## Si(100)-(2×1):H with one H per dimer Si atom, recoil ejection of SiH from the surface, kick 25° from the outward normal at a random open azimuth to the group SiH as a whole, which has 3 Si-Si bonds to the surface and whose Si lies 1.39 Å below the highest atom, 1.18 nm² cell at 0 K, one trajectory after a recoil of 9.44 eV
r2SCAN molecular dynamics results
attractive force drawing SiH back to the surface after 8.13 fs: 3.56 eV/Å
attractive force drawing SiH back to the surface after 15.65 fs: 4.52 eV/Å
attractive force drawing SiH back to the surface after 26.82 fs: 3.21 eV/Å
attractive force drawing SiH back to the surface after 39.85 fs: 2.05 eV/Å
attractive force drawing SiH back to the surface after 60.15 fs: 0.88 eV/Å
attractive force drawing SiH back to the surface after 88.4 fs: 0.15 eV/Å